Relaxed structures from a DFT study of interstitial Zn at the Frank partial of vacancy type in Si (Fd-3m)

They can include metastable forms and reference structures, such as a clean host or a free molecule. Learned potentials proposed many of the starting structures, and made any amorphous part.

The defect in the dipole's cell (Si616Zn), relaxed in r2SCAN:
617
Lattice="21.269 -20.057 -2.2998 19.0102 20.057 1.6686 0 0 15.3992" pbc="T T T"
Si 34.008 -6.095 -0.575
Si 34.01 -3.702 -0.586
Si 36.232 -2.808 -0.603
Si 31.839 -7.118 -0.541
Si 29.435 -3.454 -0.538
Si 22.952 -13.414 -0.354
Si 22.984 -11.068 -0.36
Si 29.691 -10.64 -0.44
Si 25.21 -10.224 -0.388
Si 25.233 -7.883 -0.388
Si 20.746 -7.281 -0.355
Si 27.411 -6.945 -0.425
Si 20.766 -4.967 -0.354
Si 27.411 -4.617 -0.406
Si 22.978 -4.188 -0.361
Si 18.637 -1.135 -0.378
Si 18.379 -17.29 -0.327
Si 20.658 -16.539 -0.337
Si 20.695 -14.191 -0.333
Si 16.142 -13.306 -0.292
Si 16.18 -10.939 -0.289
Si 18.466 -10.329 -0.324
Si 18.502 -8.006 -0.335
Si 14.016 -6.857 -0.291
Si 14.041 -4.527 -0.328
Si 16.351 -4.159 -0.346
Si 22.931 -1.891 -0.322
Si 25.089 -1.078 -0.282
Si 11.745 -9.673 -0.189
Si 11.722 -7.291 -0.159
Si 7.336 -6.026 -0.081
Si 25.131 1.186 -0.146
Si 7.372 -3.617 -0.038
Si 9.648 -2.876 -0.044
Si 0.527 0.385 0.031
Si 2.782 -0.383 0.051
Si 7.295 0.433 0.138
Si 9.535 -0.352 0.25
Si 30.767 -0.396 1.115
Si 29.262 1.375 1.082
Si 13.2 -1.362 1.27
Si 33.047 -0.533 1.288
Si 39.648 -0.386 1.31
Si 37.389 0.38 1.292
Si 30.715 -6.424 1.404
Si 30.708 -4.028 1.368
Si 32.902 -2.963 1.355
Si 15.481 -1.14 1.422
Si 30.38 3.412 1.43
Si 32.773 3.666 1.386
Si 32.871 6.1 1.418
Si 26.339 -13.288 1.545
Si 26.367 -10.918 1.533
Si 28.556 -9.938 1.497
Si 28.591 -7.562 1.493
Si 24.115 -7.157 1.547
Si 19.688 -1.911 1.538
Si 15.457 1.123 1.52
Si 28.521 7.451 1.493
Si 28.496 9.818 1.522
Si 21.817 -17.296 1.585
Si 24.08 -16.504 1.577
Si 17.277 -14.124 1.62
Si 24.105 -14.145 1.568
Si 19.558 -13.428 1.596
Si 19.597 -11.087 1.596
Si 21.853 -10.326 1.57
Si 15.1 -10.065 1.644
Si 21.886 -7.99 1.568
Si 15.108 -7.723 1.628
Si 17.401 -7.225 1.591
Si 17.435 -4.928 1.577
Si 24.136 -4.822 1.566
Si 19.66 -4.216 1.569
Si 26.337 -3.902 1.555
Si 12.964 -3.643 1.595
Si 21.847 -1.144 1.583
Si 21.823 1.158 1.635
Si 17.568 1.943 1.59
Si 23.956 4.2 1.623
Si 26.247 4.604 1.573
Si 26.249 6.942 1.583
Si 21.771 8.049 1.641
Si 21.78 10.368 1.645
Si 24.056 11.005 1.608
Si 24.071 13.363 1.625
Si 12.826 -10.602 1.718
Si 26.256 -1.576 1.662
Si 23.989 1.92 1.722
Si 17.361 4.219 1.671
Si 12.766 4.395 1.739
Si 19.557 5.004 1.653
Si 19.537 7.311 1.668
Si 14.976 7.785 1.714
Si 15.004 10.144 1.721
Si 17.227 11.032 1.689
Si 17.253 13.385 1.693
Si 19.506 14.185 1.668
Si 19.53 16.535 1.679
Si 21.804 17.294 1.667
Si 8.393 -6.956 1.829
Si 10.644 -6.343 1.791
Si 10.655 -3.93 1.839
Si 12.788 6.769 1.757
Si 10.547 10.544 1.775
Si 3.948 -3.542 1.915
Si 6.222 -2.792 1.903
Si 10.681 3.125 1.936
Si 6.203 3.643 1.941
Si 6.212 6.032 1.916
Si 8.396 7.019 1.883
Si 6.17 -0.385 2.037
Si 3.927 0.403 1.987
Si 3.961 2.792 1.951
Si 10.563 0.666 2.234
Si 27.962 -0.067 2.398
Si 12.618 -0.119 3.137
Si 29.87 -1.076 3.176
Si 36.307 -0.412 3.236
Si 34.084 0.386 3.218
Si 31.852 -7.136 3.329
Si 34.02 -6.109 3.294
Si 34.035 -3.721 3.278
Si 36.253 -2.811 3.254
Si 33.961 2.811 3.281
Si 36.239 3.565 3.267
Si 29.694 -10.646 3.418
Si 27.45 -6.886 3.435
Si 29.611 -3.429 3.366
Si 16.497 -1.894 3.36
Si 18.648 -1.136 3.45
Si 14.243 1.576 3.437
Si 29.569 6.577 3.45
Si 31.843 7.071 3.364
Si 18.388 -17.284 3.52
Si 20.665 -16.533 3.512
Si 20.702 -14.184 3.516
Si 22.96 -13.403 3.496
Si 22.995 -11.054 3.491
Si 18.461 -10.338 3.526
Si 25.225 -10.201 3.464
Si 18.489 -8.018 3.515
Si 25.26 -7.849 3.467
Si 20.73 -7.298 3.495
Si 20.735 -4.989 3.496
Si 14.041 -4.528 3.52
Si 27.482 -4.531 3.47
Si 16.351 -4.16 3.5
Si 22.938 -4.217 3.488
Si 22.835 -1.929 3.521
Si 24.96 -1.113 3.55
Si 18.606 1.163 3.501
Si 20.757 1.934 3.544
Si 27.286 3.713 3.535
Si 29.544 4.223 3.458
Si 25.156 7.803 3.515
Si 25.15 10.147 3.521
Si 27.418 10.724 3.467
Si 16.154 -13.314 3.555
Si 16.178 -10.949 3.56
Si 14.014 -6.86 3.558
Si 13.972 3.854 3.637
Si 20.658 4.24 3.567
Si 16.16 4.807 3.606
Si 22.868 4.969 3.55
Si 16.148 7.132 3.629
Si 22.875 7.27 3.557
Si 18.37 7.99 3.598
Si 18.382 10.323 3.607
Si 20.632 11.103 3.576
Si 20.656 13.442 3.586
Si 16.104 14.122 3.622
Si 22.931 14.155 3.558
Si 16.119 16.488 3.62
Si 18.375 17.293 3.606
Si 11.741 -9.68 3.661
Si 11.721 -7.296 3.69
Si 24.901 1.153 3.706
Si 11.651 7.456 3.696
Si 11.686 9.84 3.696
Si 13.861 10.855 3.654
Si 13.883 13.231 3.651
Si 7.333 -6.024 3.769
Si 7.37 -3.615 3.812
Si 9.646 -2.874 3.806
Si 9.54 6.293 3.807
Si 2.78 -0.38 3.898
Si 0.526 0.386 3.878
Si 7.343 2.865 3.87
Si 9.532 3.869 3.855
Si 7.292 0.435 3.989
Si 27.172 1.411 3.959
Si 9.535 -0.35 4.101
Si 30.79 0.285 4.962
Si 13.21 -1.362 5.117
Si 33 -0.469 5.122
Si 32.908 -2.923 5.198
Si 39.678 -0.386 5.177
Si 37.438 0.386 5.166
Si 30.587 2.92 5.197
Si 32.851 3.662 5.228
Si 30.734 -6.44 5.282
Si 30.773 -4.045 5.272
Si 15.493 -1.14 5.267
Si 32.889 6.091 5.264
Si 21.815 -17.295 5.439
Si 24.079 -16.502 5.429
Si 24.106 -14.142 5.42
Si 19.563 -13.427 5.447
Si 26.34 -13.284 5.397
Si 19.598 -11.088 5.446
Si 26.371 -10.912 5.385
Si 21.853 -10.326 5.42
Si 28.559 -9.933 5.351
Si 21.881 -7.993 5.417
Si 28.6 -7.552 5.35
Si 17.388 -7.237 5.442
Si 24.109 -7.156 5.395
Si 17.42 -4.939 5.428
Si 24.115 -4.826 5.408
Si 19.64 -4.226 5.421
Si 26.304 -3.885 5.394
Si 12.965 -3.642 5.443
Si 19.647 -1.92 5.39
Si 21.794 -1.15 5.437
Si 15.466 1.124 5.358
Si 17.578 1.941 5.423
Si 26.212 4.605 5.448
Si 26.233 6.942 5.439
Si 28.504 7.464 5.378
Si 28.488 9.827 5.392
Si 17.284 -14.124 5.473
Si 15.089 -10.082 5.492
Si 15.096 -7.737 5.477
Si 26.107 -1.58 5.515
Si 21.722 1.15 5.502
Si 17.36 4.216 5.516
Si 23.923 4.198 5.485
Si 19.555 5.001 5.497
Si 19.535 7.309 5.515
Si 21.768 8.046 5.487
Si 21.777 10.366 5.493
Si 17.227 11.032 5.538
Si 24.053 11.005 5.453
Si 17.253 13.385 5.542
Si 24.069 13.364 5.473
Si 19.505 14.186 5.517
Si 19.53 16.536 5.528
Si 21.803 17.296 5.515
Si 12.814 -10.624 5.565
Si 10.644 -6.342 5.639
Si 23.859 1.922 5.59
Si 12.767 4.394 5.589
Si 12.788 6.769 5.608
Si 14.977 7.784 5.564
Si 15.004 10.143 5.573
Si 10.553 10.532 5.639
Si 8.391 -6.948 5.682
Si 10.656 -3.929 5.687
Si 8.398 7.015 5.737
Si 3.945 -3.537 5.765
Si 6.218 -2.788 5.753
Si 3.915 0.403 5.842
Si 3.958 2.792 5.803
Si 10.682 3.125 5.786
Si 6.201 3.641 5.793
Si 6.212 6.029 5.769
Si 6.163 -0.382 5.887
Si 27.705 0.132 5.893
Si 10.571 0.666 6.083
Si 29.726 -0.705 6.8
Si 12.631 -0.117 6.985
Si 34.023 -6.086 7.141
Si 34.035 -3.686 7.127
Si 29.587 -3.192 7.115
Si 36.259 -2.805 7.106
Si 36.304 -0.408 7.084
Si 34.084 0.395 7.057
Si 33.994 2.816 7.138
Si 36.261 3.566 7.125
Si 31.865 -7.135 7.197
Si 16.489 -1.898 7.217
Si 29.593 3.997 7.161
Si 29.593 6.43 7.23
Si 31.839 7.042 7.203
Si 22.962 -13.398 7.348
Si 23 -11.047 7.341
Si 29.698 -10.644 7.268
Si 25.232 -10.184 7.313
Si 25.271 -7.825 7.311
Si 20.722 -7.304 7.344
Si 27.463 -6.833 7.275
Si 20.723 -4.997 7.346
Si 27.502 -4.453 7.289
Si 22.922 -4.225 7.337
Si 18.637 -1.139 7.315
Si 14.262 1.575 7.286
Si 27.412 10.734 7.322
Si 18.387 -17.285 7.383
Si 20.666 -16.534 7.369
Si 20.703 -14.183 7.37
Si 16.152 -13.317 7.405
Si 16.174 -10.953 7.41
Si 18.457 -10.342 7.375
Si 18.482 -8.023 7.365
Si 14.01 -6.865 7.407
Si 14.035 -4.533 7.37
Si 16.344 -4.164 7.352
Si 22.763 -1.942 7.381
Si 24.866 -1.119 7.417
Si 18.56 1.159 7.365
Si 20.698 1.935 7.416
Si 27.29 3.707 7.366
Si 20.639 4.241 7.422
Si 22.847 4.973 7.409
Si 22.863 7.273 7.411
Si 25.142 7.813 7.361
Si 18.369 7.989 7.447
Si 25.144 10.155 7.368
Si 20.63 11.104 7.424
Si 20.653 13.443 7.436
Si 22.927 14.161 7.404
Si 11.739 -9.686 7.505
Si 11.717 -7.3 7.537
Si 24.83 1.149 7.541
Si 13.975 3.85 7.485
Si 16.161 4.803 7.455
Si 16.149 7.13 7.479
Si 18.381 10.322 7.456
Si 13.866 10.849 7.512
Si 13.894 13.223 7.513
Si 16.112 14.119 7.477
Si 16.13 16.484 7.476
Si 18.384 17.294 7.461
Si 7.33 -6.011 7.615
Si 11.654 7.45 7.551
Si 11.692 9.833 7.557
Si 7.37 -3.606 7.66
Si 9.648 -2.872 7.654
Si 27.101 1.415 7.697
Si 7.343 2.863 7.721
Si 9.533 3.866 7.706
Si 9.543 6.289 7.66
Si 2.777 -0.381 7.764
Si 0.522 0.386 7.753
Si 7.294 0.434 7.837
Si 9.537 -0.35 7.947
Si 30.712 0.365 8.749
Si 32.929 -0.439 8.933
Si 32.883 -2.885 9.037
Si 13.21 -1.36 8.969
Si 39.638 -0.385 9.046
Si 37.375 0.385 9.046
Si 30.705 -6.363 9.094
Si 30.715 -3.921 9.057
Si 15.493 -1.139 9.126
Si 30.579 2.929 9.053
Si 32.847 3.663 9.073
Si 32.887 6.088 9.113
Si 26.34 -13.279 9.245
Si 26.372 -10.905 9.232
Si 28.557 -9.919 9.192
Si 28.599 -7.531 9.185
Si 24.108 -7.154 9.24
Si 24.118 -4.824 9.249
Si 26.307 -3.876 9.226
Si 15.464 1.124 9.225
Si 28.522 7.403 9.168
Si 28.496 9.789 9.211
Si 21.816 -17.294 9.293
Si 24.08 -16.5 9.28
Si 17.274 -14.13 9.325
Si 24.107 -14.139 9.27
Si 19.555 -13.432 9.298
Si 19.594 -11.091 9.295
Si 21.851 -10.327 9.269
Si 15.091 -10.078 9.341
Si 21.88 -7.993 9.264
Si 15.097 -7.734 9.327
Si 17.388 -7.235 9.292
Si 17.418 -4.938 9.279
Si 19.638 -4.226 9.273
Si 12.966 -3.64 9.293
Si 19.642 -1.92 9.26
Si 26.068 -1.579 9.344
Si 21.789 -1.15 9.318
Si 17.576 1.941 9.302
Si 23.925 4.197 9.328
Si 26.215 4.627 9.268
Si 26.233 6.957 9.272
Si 21.761 8.051 9.34
Si 21.774 10.37 9.343
Si 24.046 11.021 9.294
Si 24.066 13.375 9.318
Si 12.815 -10.615 9.413
Si 21.696 1.15 9.356
Si 23.828 1.923 9.44
Si 17.353 4.216 9.371
Si 12.771 4.387 9.438
Si 19.545 5.003 9.352
Si 19.53 7.311 9.367
Si 14.98 7.78 9.418
Si 15.008 10.14 9.429
Si 17.23 11.031 9.392
Si 17.255 13.385 9.399
Si 19.507 14.186 9.371
Si 19.529 16.536 9.386
Si 21.802 17.295 9.371
Si 8.393 -6.946 9.516
Si 10.646 -6.34 9.486
Si 10.658 -3.927 9.537
Si 12.794 6.76 9.458
Si 10.559 10.53 9.498
Si 3.949 -3.542 9.618
Si 6.222 -2.79 9.605
Si 27.673 0.134 9.606
Si 10.684 3.121 9.636
Si 6.202 3.643 9.643
Si 6.214 6.031 9.619
Si 8.399 7.016 9.588
Si 6.171 -0.384 9.738
Si 3.928 0.404 9.693
Si 3.959 2.793 9.654
Si 10.566 0.663 9.932
Si 29.674 -0.665 10.58
Si 12.621 -0.121 10.837
Si 31.842 -7.117 11.006
Si 34.001 -6.071 10.987
Si 33.986 -3.666 10.984
Si 29.573 -3.169 10.973
Si 36.221 -2.802 10.963
Si 36.186 -0.405 10.964
Si 33.897 0.386 10.957
Si 33.958 2.814 10.998
Si 36.24 3.558 10.98
Si 29.578 4.052 11
Si 31.839 7.054 11.049
Si 29.695 -10.643 11.107
Si 27.464 -6.835 11.116
Si 27.501 -4.455 11.123
Si 16.494 -1.892 11.076
Si 14.247 1.573 11.142
Si 29.587 6.467 11.07
Si 27.414 10.737 11.14
Si 18.373 -17.286 11.235
Si 20.656 -16.534 11.22
Si 20.698 -14.183 11.219
Si 22.959 -13.398 11.197
Si 22.998 -11.047 11.19
Si 18.459 -10.338 11.224
Si 25.23 -10.183 11.16
Si 18.486 -8.019 11.214
Si 25.27 -7.824 11.156
Si 20.727 -7.301 11.194
Si 20.729 -4.993 11.194
Si 14.042 -4.524 11.221
Si 16.352 -4.158 11.206
Si 22.931 -4.225 11.184
Si 22.805 -1.941 11.249
Si 18.643 -1.134 11.183
Si 18.591 1.165 11.236
Si 27.277 3.759 11.182
Si 25.137 7.849 11.187
Si 25.141 10.18 11.204
Si 16.148 -13.311 11.255
Si 16.176 -10.946 11.26
Si 14.017 -6.855 11.257
Si 24.923 -1.124 11.303
Si 20.738 1.939 11.301
Si 13.973 3.849 11.34
Si 20.641 4.244 11.271
Si 16.16 4.802 11.31
Si 22.847 4.974 11.253
Si 16.15 7.128 11.332
Si 22.867 7.277 11.257
Si 18.37 7.988 11.301
Si 18.384 10.321 11.309
Si 20.632 11.104 11.277
Si 20.657 13.442 11.288
Si 16.108 14.125 11.331
Si 22.931 14.155 11.259
Si 16.117 16.491 11.337
Si 18.374 17.295 11.319
Si 11.746 -9.669 11.353
Si 11.724 -7.288 11.387
Si 24.802 1.144 11.388
Si 27.059 1.464 11.383
Si 11.659 7.442 11.399
Si 11.7 9.821 11.405
Si 13.864 10.858 11.361
Si 13.887 13.239 11.364
Si 7.335 -6.025 11.465
Si 7.373 -3.616 11.51
Si 9.648 -2.875 11.505
Si 9.545 6.286 11.508
Si 2.784 -0.382 11.606
Si 0.531 0.386 11.591
Si 7.345 2.862 11.569
Si 9.535 3.864 11.555
Si 7.296 0.433 11.688
Si 9.537 -0.352 11.799
Si 30.354 0.488 12.606
Si 13.201 -1.362 12.82
Si 30.7 -6.405 12.926
Si 30.669 -3.996 12.918
Si 32.811 -2.922 12.92
Si 32.673 -0.473 12.868
Si 39.648 -0.387 12.87
Si 37.39 0.385 12.858
Si 30.533 3.036 12.917
Si 32.829 3.682 12.928
Si 28.554 -9.932 13.035
Si 28.585 -7.553 13.031
Si 15.482 -1.14 12.976
Si 32.879 6.108 12.967
Si 28.511 7.485 12.988
Si 28.493 9.843 13.044
Si 21.817 -17.296 13.136
Si 24.081 -16.503 13.126
Si 24.105 -14.143 13.117
Si 19.551 -13.432 13.148
Si 26.339 -13.285 13.091
Si 19.594 -11.089 13.145
Si 26.367 -10.914 13.079
Si 21.851 -10.326 13.119
Si 21.886 -7.989 13.112
Si 17.403 -7.221 13.143
Si 24.116 -7.152 13.089
Si 17.437 -4.924 13.132
Si 24.131 -4.817 13.095
Si 19.66 -4.213 13.127
Si 26.331 -3.888 13.073
Si 12.965 -3.643 13.145
Si 19.676 -1.907 13.116
Si 15.458 1.123 13.074
Si 26.189 4.72 13.057
Si 26.227 7.028 13.096
Si 17.266 -14.129 13.176
Si 15.107 -10.055 13.192
Si 15.112 -7.715 13.177
Si 26.257 -1.566 13.168
Si 21.831 -1.136 13.178
Si 27.893 0.217 13.2
Si 21.792 1.167 13.235
Si 17.569 1.942 13.151
Si 17.36 4.218 13.224
Si 23.929 4.206 13.171
Si 19.555 5.004 13.207
Si 19.536 7.311 13.219
Si 21.769 8.05 13.19
Si 21.779 10.369 13.194
Si 17.23 11.031 13.241
Si 24.056 11.007 13.155
Si 17.256 13.384 13.247
Si 24.071 13.365 13.174
Si 19.508 14.185 13.22
Si 19.532 16.534 13.234
Si 21.805 17.294 13.22
Si 12.834 -10.582 13.265
Si 10.646 -6.342 13.339
Si 12.768 4.389 13.291
Si 12.793 6.761 13.31
Si 14.979 7.782 13.265
Si 15.008 10.14 13.274
Si 10.55 10.542 13.322
Si 8.394 -6.954 13.374
Si 10.656 -3.93 13.388
Si 23.953 1.929 13.359
Si 8.398 7.017 13.431
Si 3.95 -3.543 13.467
Si 6.223 -2.793 13.453
Si 3.928 0.402 13.54
Si 3.962 2.792 13.502
Si 10.682 3.123 13.487
Si 6.204 3.642 13.49
Si 6.214 6.031 13.465
Si 6.171 -0.387 13.587
Si 10.564 0.665 13.783
Zn 29.651 -1.135 14.565
Si 12.618 -0.119 14.687
Si 33.962 0.38 14.726
Si 36.226 -0.41 14.752
Si 33.926 2.807 14.85
Si 36.217 3.557 14.835
Si 29.556 4.279 14.811
Si 16.489 -1.894 14.92
Si 27.274 3.904 14.936
Si 29.587 6.619 14.891
Si 31.858 7.097 14.903
Si 14.243 1.574 14.992
Si 27.432 1.602 15.008
Si 27.419 10.726 15.006
Si 18.591 1.164 15.075
Si 20.738 1.937 15.134
Si 20.657 4.243 15.124
Si 22.867 4.977 15.106
Si 22.874 7.276 15.109
Si 25.155 7.815 15.067
Si 25.15 10.155 15.073
Si 20.634 11.102 15.127
Si 20.658 13.441 15.138
Si 22.933 14.154 15.109
Si 13.973 3.851 15.19
Si 16.16 4.806 15.159
Si 16.149 7.131 15.181
Si 11.652 7.455 15.243
Si 18.371 7.99 15.15
Si 11.687 9.839 15.243
Si 18.384 10.322 15.158
Si 13.861 10.856 15.201
Si 13.883 13.232 15.198
Si 16.104 14.122 15.173
Si 16.116 16.488 15.174
Si 18.373 17.293 15.159
Si 7.344 2.863 15.419
Si 9.533 3.868 15.404
Si 9.541 6.292 15.356
